Computed values

Formula, Space group, System, Functional, Remark, Result
gas-phase DEA reaction SiCl(OH) + e⁻ → Si(OH)⁻ + Cl, -, -, CCSD(T)//ωB97X-D3(BJ), not checked against measurements, thermodynamic energy threshold E_thr at 0 K 4.19 eV
wurtzite-structure AlN with 16.7% of its cation sites occupied by Dy, -, "stress-free, single Al40Dy8N48 special quasirandom structure, collective polarization reversal through the hexagonal-BN-like intermediate", PBEsol, the same calculation in r2SCAN+rVV10 missed its lab check; real films switch at far lower fields, "intrinsic coercive field from the maximum slope of the switching path, forward 23.9 MV/cm; intrinsic switching field from the maximum slope of the energy path, backward 23.7 MV/cm"
MgO, Fm-3m, "P on O's site, net spin 2 μB at charge +1 and 1 μB at charge 0", HISS, "the carrier changes its orbital on the way; such barriers missed their lab check, and real ones can be far lower", Marcus barrier for hole capture in charge state 0 0.53 eV
clean molybdenum (110) surface, -, "reaction [C6H5O]* + MoCl5 → Cl* + [C6H5O]MoCl4* at a full inhibitor layer of phenol (bound by phenol → C6H5O* + ½ H2; 2.6 per nm²), 1.54 nm² periodic slab model", rev-vdW-DF2//r2SCAN+rVV10, "not checked against measurements; the adsorbed precursor is ionized, so this holds only at about one per cell", activation energy from the adsorbed state 0.86 eV
the gas-phase dissociative ionization e⁻ + SFCl → SCl⁺ + F + 2 e⁻, -, -, PBE0-D3(BJ)//ωB97X-D3(BJ), not checked against measurements, thermodynamic energy threshold E_thr at 0 K 12.96 eV
aqueous cleavage of the Si-O bond of Si(OSi(OH)3)F2-OSi(OH)3 (a cluster model of SiO2) by HF with H3O⁺, -, "with 3 extra water molecules treated explicitly, 1 mol L⁻¹ preassembled etchant, via an associative pathway", PBE0-D3(BJ)/SMD//B3LYP-D4, this method missed its lab check, "complexation free energy at 25 °C (reactant complex minus separated reactants) 11.0 kJ mol⁻¹; Gibbs free energy of the first transition state (Si-F bond formation and H transfer) relative to the separated reactants at 25 °C 47.6 kJ mol⁻¹; Gibbs free energy at 25 °C of adduct intermediate Int1 referenced to the infinitely separated reactants 25.9 kJ mol⁻¹; ΔG of the second intermediate vs. separated reactants (adduct, 25 °C) 41.8 kJ mol⁻¹; Gibbs energy ΔG of the post-reactive complex relative to the reactants at infinite separation (25 °C) 24.8 kJ mol⁻¹"
beta-Si3N4, "P63/m, hexagonal", "N_i center, charge +2, spin 1/2, about Cs symmetry, nucleus: N with 3 Si at 1.67 to 1.74 Å, 2.57 Å from the atom with the most spin", HSE06, -, a_iso(¹⁴N) 10.7 MHz; ¹⁴N anisotropic hyperfine constant b (A∥ = a + 2b) 4.25 MHz; e²Qq/h (¹⁴N) -1.65 MHz; quadrupolar asymmetry parameter ηQ 0.15; Voronoi spin population of the atom 0.073 electrons; s-projected spin magnetization within the atom's PAW sphere 0.005 electrons
gaseous MnF, -, name: manganese monofluoride, PBE0-D3(BJ)//ωB97X-D3(BJ), "the quintet is spin-contaminated, so the true gap may differ much", quintet electronic energy relative to the septet 0.67 eV
2×1-reconstructed (100) face of silicon with each row consisting of identically oriented OH–Si–Si–H dimers, -, "band of the bend of OH bonded to Si (mixed with the motion of the slab's own bonds; 2 modes per cell) at the reacting site before the step O-H* + Hf(NEtMe)4 → O-Hf(NEtMe)3* + HNEtMe, slab model with a cell area of 1.2 nm²", r2SCAN+rVV10, -, contrib. of named motion to band 74 %
adsorbed As atom on an isolated single layer of 2D arsenic in the buckled honeycomb phase, -, -, rev-vdW-DF2, -, favored charge state with the Fermi energy at the gap centre 0.00 e
AlN, "P63mc, hexagonal", "B4 structure, biaxial tension with εxx = εyy and σzz = 0, z ⊥ (0001)", r2SCAN, -, elastic strain energy per atom under a biaxial strain of 0.8% 2.0 meV/atom; elastic strain energy per atom under a biaxial strain of 2% 12.1 meV/atom; elastic strain energy per atom under a biaxial strain of 4% 46.1 meV/atom; elastic strain energy per atom under a biaxial strain of 5% 70.0 meV/atom; elastic strain energy per atom under a biaxial strain of 6% 97.9 meV/atom; elastic strain energy per atom under a biaxial strain of 7% 129.0 meV/atom
CH3N* → CH2N* + H* on the Al-terminated Al3Ta(110) surface, -, -, harmonic transition-state theory on RPBE//rev-vdW-DF2, -, "log10 of the forward rate constant in s⁻¹ at 200 °C 2.2; log10 of the forward rate constant in s⁻¹ at 300 °C 4.1; log10 of the forward rate constant in s⁻¹ at 400 °C 5.5; log10 kb (s⁻¹ per site, unit coverages) at 300 °C 13.1"
hexagonal La2O3, -, "V_La center, charge -2, spin 1/2, about Cs symmetry, nucleus: La with 8 O at 2.34 to 2.88 Å, 2.75 Å from the atom with the most spin", HSE06, this charge is never the stable one; the state is in doubt; the isotropic part lacks core polarization, lanthanum-139 principal hyperfine constant closest to zero -20.4 MHz; intermediate-magnitude principal value of the ¹³⁹La hyperfine tensor -21.0 MHz; largest-magnitude principal value of the ¹³⁹La hyperfine tensor -25.3 MHz
the gas-phase dissociative electron attachment e⁻ + SeBr3 → SeBr2⁻ + Br, -, -, PBE0-D3(BJ)//ωB97X-D3(BJ), not checked against measurements, thermodynamic energy threshold E_thr at 0 K -1.61 eV
strontium–cadmium neutral-atom pair in isolation, -, "lowest electronic state obtained, classical binary collision, repulsive part of the potential only, energy in the centre-of-mass frame", scalar-relativistic r2SCAN, not checked against measurements, σMT(E = 100 eV) 5.05 Å²; σMT(E = 300 eV) 3.15 Å²; σMT(E = 1000 eV) 1.79 Å²; σMT(E = 3000 eV) 0.940 Å²
"Pca2₁ HfO2 with Ce on 12.5% of the cation sites, clustered on neighbouring sites", -, "no applied stress, Hf28Ce4O64 supercell, polarization reversed uniformly by way of the tetragonal phase", r2SCAN, the same calculation in r2SCAN+rVV10 missed its lab check; real films switch at far lower fields, "intrinsic coercive field from the maximum slope of the switching path, forward 14.5 MV/cm; intrinsic switching field from the maximum slope of the energy path, backward 14.5 MV/cm"
clean Co(0001) vs. amorphous SiO2 with 4.1 OH/nm², -, "initial uptake of tricarbonyl(trimethylenemethane)ruthenium after the inhibitor aniline (100 Pa; a full layer wherever it stays), precursor pressure of 10 Pa", transition-state theory on r2SCAN+rVV10 (no better than guessing on published processes), "this method missed its lab check on sticking probabilities; first steps on ideal surfaces, not a film's selectivity; one patch of a glass that a learned potential made; the limits are for a further step that takes 1 s or no time; the reference surface relaxed to a lower form; the slab has a lower form; this approach missed its lab check on selectivity; uptake on Co(0001) is rough", "lower bound on the uptake rate on Co(0001) relative to that on SiO2 at 250 °C, as log10 0.2; lower bound on the uptake rate on Co(0001) relative to that on SiO2 at 350 °C, as log10 0.2; upper limit of log10 of the uptake rate on Co(0001) over that on SiO2 at 250 °C 1.7; upper limit of log10 of the uptake rate on Co(0001) over that on SiO2 at 350 °C 3.5"
"amorphous Si40C44H60 (SiC:H, [H] = 42 at.%)", -, "reaction Si-C + HF → Si-F + H-C of one molecule with one Si-C bond, a single bond of length 1.9 Å selected for low TS energy, target Si bound to 4 C, departing C bound to 4 Si at 84°, 104° and 136° from the bond", r2SCAN on r2SCAN+rVV10 geometries, the same calculation in r2SCAN+rVV10 missed its lab check on reaction energies; the glass is a bond-switching model, "ΔrE relative to the infinitely separated molecule and glass, negative if exoergic -1.01 eV"
one Cl atom replacing one O atom in amorphous In-Ga-Zn oxide (In:Ga:Zn atomic ratio 1:1:4), -, "mean across sites, EF at CBM, reservoirs ½Cl2 and ½O2", r2SCAN, a learned potential made the glass; not checked against measurements, formation energy in charge state +1 1.14 eV
amorphous In-Ga-Zn oxide (In:Ga:Zn = 10:1:1), -, "O atom (bonded to 3 In and 1 Zn; 3.55 Å from the defect) at interstitial H (charge -1; as a hydroxyl; nearest metals In at 2.6 Å, In at 2.6 Å, In at 2.6 Å, In at 2.7 Å and In at 3.4 Å)", r2SCAN, "not checked against measurements; a learned potential made the glass; it may ionize in a larger cell; metals trap two of the electrons, and in HSE06 such forms are almost never as stable as charge +1; without the cell's charged background, about 0.2 eV higher per unit of positive charge; with the core hole its sign may differ", initial-state oxygen 1s core-electron binding energy minus its mean value in the film without defects -0.41 eV; initial-state ΔBE(O 1s) vs. the same atom without the defect -0.01 eV
clean Si(001)-(2×1) with one subsurface P atom just below the reaction site, -, "reaction SiH4(g) → SiH3* + H* (dissociative adsorption) at the two atoms of one dimer (bare Si and bare Si), 2.36 nm² simulation cell", transition-state theory on HSE06-D3(BJ)//r2SCAN+rVV10, r2SCAN+rVV10 missed its lab check on barriers; its electronic state is in doubt, log10 of the rate coefficient in s⁻¹ for crossing the barrier out of the adsorbed state at 800 °C 10.9; log10 of the rate coefficient in s⁻¹ for crossing the barrier out of the adsorbed state at 1000 °C 11.1
an extra Ge atom in amorphous SiO2, -, mean over cells' lowest sites, DD-PBE0 on r2SCAN geometries, not checked against measurements; a learned potential made the glass; charge or spin leaves the guest in some cells; this method may prefer other sites, (3+/2+) charge transition level above the VBM 0.78 eV
clean tungsten (110) surface, -, "reaction C3H9Si* + H2O → C3H10OSi + H* at a full inhibitor layer of chlorotrimethylsilane (bound by SiMe3Cl → SiC3H9* + Cl*; 2.0 per nm²), 1.48 nm² periodic slab model", RPBE//r2SCAN+rVV10, r2SCAN+rVV10 missed its lab check on layers' densities and losses; a higher saddle may lie on the way, ΔE‡ relative to the separated reactants 0.88 eV; max ΔE‡ from a minimum on the path 1.35 eV
Ni adatom on a freestanding 1T-phase PtSe2 monolayer, -, -, rev-vdW-DF2, -, favored charge state with the Fermi energy at the gap centre 0.00 e